Ta3Al3C5 (P63/mmc) by SevenNet-0 (machine-learned potential) => min. optical phonon freq. at Γ (imag. as negative) 29.93 cm⁻¹
SrSn2As2 (R-3m), +1.6% biaxial strain in the (0001) plane by revPBE+D3(BJ) => min. optical phonon freq. at Γ (imag. as negative) 69.42 cm⁻¹
SnSi5 (P3m1) by PET-MAD-S 1.6 (machine-learned potential) => min. optical phonon freq. at Γ (imag. as negative) 69.01 cm⁻¹
Ca2PbSnO6 (Pmm2) by MACE-MPA-0 (machine-learned potential) => min. optical phonon freq. at Γ (imag. as negative) -57.41 cm⁻¹